Computed values

r²SCAN+rVV10 with HSE06 band edges gives Ag<sub>3</sub>AsSe<sub>3</sub>(11-20) on top of MoO<sub>3</sub>(100) a valence band offset E<sub>v</sub>(film) − E<sub>v</sub>(substrate) of 2.96 eV and a conduction band offset E<sub>c</sub>(film) − E<sub>c</sub>(substrate) of 1.10 eV.